DFT results

Formula & Space group & Theory & Result \\
\hline
Rb$_3$TlPa$_2$Se$_6$ & C2/m & r2SCAN+rVV10 & volume 33.0 Å³/atom \\
BaMn$_2$(PO$_4$)$_2$ & C2 & r2SCAN+U & computed least direct gap 3.55 eV \\
MnIn$_2$PuO$_8$ & Cmmm & r2SCAN & hole mass (along c) 0.79 m_e; hole mass (along b) 2.6 m_e; hole mass (along a) 7.2 m_e \\
pyrochlore Gd$_2$Hf$_2$O$_7$ & - & HSE06 & computed least direct gap 5.04 eV; computed band gap with spin-orbit coupling 4.96 eV \\